Simulation summary

Compound & Symmetry & Functional & Result \\
\hline
Nb8Co & I4/mmm & r²SCAN & cell volume per atom 17.2 A^3/atom \\
monoclinic CsAlSnF6 & No. 8 & r2SCAN + SOC & VB spin splitting 7 meV; conduction-electron spin splitting 0.00 meV \\